Computed values

formula, symmetry, case, functional, remark, result
hexagonal NbHfTe4, "P-6m2, No. 187", "neutral Cu in an interstitial position (Cu_i), 24-atom cell", r2SCAN+rVV10, -, density of states within about 0.4 eV of the Fermi level 0.477 states/eV per atom
tetragonal BaCaPd4As4, "I4/mmm, No. 139", -, LDA, doubtful: it includes the strain energy of another functional's geometry, formation energy -0.70 eV per atom
tetragonal SnCuO2, "P4mm, No. 99", "free-standing 2D crystal, 2 layers", r2SCAN+D3(BJ), doubtful, work function 5.40 eV
CdSnSb2, -, "(11-20) film, about 7 Å thick (on the ordered crystal's own axes)", PBE, "doubtful: the k-mesh, or the interpolation on it, may be too coarse", density of states within about 0.2 eV of the Fermi level 0.547 states/eV per atom